DFT results

HSE06 on r²SCAN geometries gives a Zn atom (with a share of the trapped electrons; neighbours O at 2.10, 2.12, 2.15 and 2.20 Å; nearest metal In at 2.86 Å; 2.15 Å from the defect) at an O vacancy holding one H (charge -1; as H on metal; the missing O was bonded to 1 In, 1 Ga and 1 Zn; nearest metals In at 1.9 Å, Ga at 2.1 Å, Zn at 2.1 Å, Ga at 2.8 Å and Ga at 3.2 Å) in amorphous InGaZnO4 (remark: such values missed their lab check; a learned potential made the glass; it may ionize in a larger cell; metals trap two of the electrons, and in HSE06 such forms are almost never as stable as charge +1) a ⁶⁷Zn C_Q of 12.2 MHz and an asymmetry parameter η of the electric field gradient tensor of 0.25.
LAK on r²SCAN geometries predicts that a Zn atom (neighbours O at 1.91, 1.96, 1.96 and 2.15 Å; nearest metal Zn at 2.87 Å; 2.56 Å from the defect) at interstitial H (charge +1; as a hydroxyl; nearest metals Zn at 2.5 Å, Zn at 2.5 Å, Zn at 2.6 Å, Zn at 2.7 Å and Ga at 3.2 Å) in amorphous In-Ga-Zn-O (In:Ga:Zn = 1:1:4) (remark: such values missed their lab check; a learned potential made the glass) has a ⁶⁷Zn C_Q of -21.9 MHz and an asymmetry parameter η of the electric field gradient tensor of 0.87.
DFT-r2SCAN predicts that a Zn atom (bonded to 5 O at 1.93 to 2.27 Å) in amorphous indium zinc oxide with an atomic In:Zn ratio of 1:1 (quenched sample no. 3, free of defects) (remark: such values missed their lab check; a learned potential made the glass) has a ⁶⁷Zn C_Q of -9.8 MHz and an asymmetry parameter η of the electric field gradient tensor of 0.28.
HSE06 on r²SCAN geometries gives a Zn atom (bonded to 4 O; 3.57 Å from the defect) at an O vacancy holding two H (charge +2; as one H on metal and a hydroxyl; the missing O was bonded to 2 In and 2 Zn; nearest metals Zn at 2.0 Å, In at 2.1 Å, In at 2.6 Å, Zn at 3.0 Å and Zn at 3.0 Å) in amorphous indium zinc oxide with an atomic In:Zn ratio of 1:2 (remark: such values missed their lab check; a learned potential made the glass) a ⁶⁷Zn C_Q of 23.2 MHz.
LAK on r²SCAN geometries gives a Zn atom (bonded to 4 O at 1.88 to 2.12 Å) in amorphous gallium zinc oxide with an atomic Ga:Zn ratio of 1:5 (quenched sample no. 2, free of defects) (remark: such values missed their lab check; a learned potential made the glass; the sign means little, as η is near 1) a ⁶⁷Zn C_Q of -32.1 MHz.
DFT-r2SCAN gives a Zn atom (bonded to 4 O; to 5 O without the defect; 2.92 Å from the defect) at interstitial H (charge -1; as H on metal; nearest metals Ga at 1.6 Å, Ga at 2.4 Å, Zn at 2.4 Å, Ga at 2.8 Å and Zn at 2.9 Å) in amorphous In-Ga-Zn-O (In:Ga:Zn = 1:3:2) (remark: such values missed their lab check; a learned potential made the glass; usually not the lowest form at this charge; includes a lasting rearrangement of the glass) a ⁶⁷Zn C_Q of 31.4 MHz and an asymmetry parameter η of the electric field gradient tensor of 0.25.
DFT-r2SCAN gives a Zn atom (bonded to 4 O; 2.90 Å from the defect) at an O vacancy holding one H (charge -1; as H on metal; the missing O was bonded to 1 In and 3 Zn; nearest metals Zn at 1.5 Å, Zn at 2.0 Å, Zn at 2.1 Å, In at 2.1 Å and In at 3.5 Å) in amorphous indium zinc oxide with an atomic In:Zn ratio of 1:3 (remark: such values missed their lab check; a learned potential made the glass; it may ionize in a larger cell; metals trap two of the electrons, and in HSE06 such forms are almost never as stable as charge +1) a ⁶⁷Zn C_Q of 17.1 MHz and an asymmetry parameter η of the electric field gradient tensor of 0.67.
LAK on r²SCAN geometries predicts that a Zn atom (bonded to 5 O at 2.05 to 2.22 Å) in amorphous In-Ga-Zn-O (In:Ga:Zn = 4:2:3) (quenched sample no. 2, free of defects) (remark: such values missed their lab check; a learned potential made the glass; the sign means little, as η is near 1) has a ⁶⁷Zn C_Q of -9.8 MHz.
HSE06 on r²SCAN geometries gives a Zn atom (bonded to 5 O at 2.02 to 2.22 Å) in amorphous In-Ga-Zn-O (In:Ga:Zn = 5:1:6) (quenched sample no. 2, free of defects) (remark: such values missed their lab check; a learned potential made the glass) a ⁶⁷Zn C_Q of 24.8 MHz.
DFT-r2SCAN gives a Zn atom (bonded to 5 O; 3.41 Å from the defect) at an O vacancy (charge 0; the missing O was bonded to 1 Ga and 3 Zn; nearest metals Ga at 1.6 Å, Zn at 1.6 Å, Zn at 1.9 Å, Zn at 2.5 Å and Zn at 3.3 Å) in amorphous In-Ga-Zn oxide (In:Ga:Zn = 1:3:6) (remark: such values missed their lab check; a learned potential made the glass) a ⁶⁷Zn C_Q of 15.3 MHz and an asymmetry parameter η of the electric field gradient tensor of 0.37.
HSE06 on r²SCAN geometries gives a Zn atom (bonded to 5 O; 3.36 Å from the defect) at interstitial H (charge -1; as H on metal; nearest metals In at 1.7 Å, Ga at 2.5 Å, Ga at 2.6 Å, Ga at 3.3 Å and Ga at 3.3 Å) in amorphous In-Ga-Zn-O (In:Ga:Zn = 2:2:1) (remark: such values missed their lab check; a learned potential made the glass; the structure isn't a minimum in HSE06; usually not the lowest form at this charge) a ⁶⁷Zn C_Q of 8.8 MHz.
r²SCAN with semicore states gives a Zn atom (bonded to 4 O at 1.89 to 2.01 Å) in amorphous In-Ga-Zn-O (In:Ga:Zn = 1:1:2) (quenched sample no. 6, free of defects) (remark: such values missed their lab check; a learned potential made the glass) a ⁶⁷Zn C_Q of -21.4 MHz.
HSE06 on r²SCAN geometries predicts that a Zn atom (bonded to 4 O; 3.86 Å from the defect) at an O vacancy (charge +2; the missing O was bonded to 1 Ga and 2 Zn; nearest metals Zn at 2.5 Å, Zn at 2.5 Å, Ga at 2.9 Å, Ga at 3.1 Å and Ga at 3.4 Å) in amorphous gallium zinc oxide with an atomic Ga:Zn ratio of 1:2 (remark: such values missed their lab check; a learned potential made the glass; includes a lasting rearrangement of the glass) has a ⁶⁷Zn C_Q of 28.9 MHz.
DFT-r2SCAN gives a Zn atom (bonded to 4 O and 1 H; to 4 O without the defect; 1.86 Å from the defect) at an O vacancy holding one H (charge -1; as H on metal; the missing O was bonded to 4 Zn; nearest metals Zn at 1.8 Å, Zn at 1.9 Å, Zn at 2.1 Å, Zn at 2.7 Å and Zn at 3.1 Å) in amorphous indium zinc oxide with an atomic In:Zn ratio of 1:5 (remark: such values missed their lab check; a learned potential made the glass; it may ionize in a larger cell; metals trap two of the electrons, and in HSE06 such forms are almost never as stable as charge +1) a ⁶⁷Zn C_Q of 6.9 MHz and an asymmetry parameter η of the electric field gradient tensor of 0.76.
HSE06 on r²SCAN geometries gives a Zn atom (bonded to 4 O; to 5 O without the defect; 3.63 Å from the defect) at interstitial H (charge -1; as a hydroxyl; nearest metals Zn at 2.6 Å, In at 2.6 Å, Zn at 3.0 Å, In at 3.0 Å and In at 3.2 Å) in amorphous In-Ga-Zn oxide (In:Ga:Zn = 5:1:3) (remark: such values missed their lab check; a learned potential made the glass; it may ionize in a larger cell; metals trap two of the electrons, and in HSE06 such forms are almost never as stable as charge +1; includes a lasting rearrangement of the glass) a ⁶⁷Zn C_Q of 29.2 MHz.
HSE06 on r²SCAN geometries predicts that a Zn atom (bonded to 4 O; 3.53 Å from the defect) at interstitial H (charge +1; as a hydroxyl; nearest metals Zn at 2.4 Å, In at 2.6 Å, Zn at 2.6 Å, Ga at 2.7 Å and In at 2.8 Å) in amorphous In-Ga-Zn-O (In:Ga:Zn = 2:1:1) (remark: such values missed their lab check; a learned potential made the glass; includes a lasting rearrangement of the glass) has a ⁶⁷Zn C_Q of -14.4 MHz.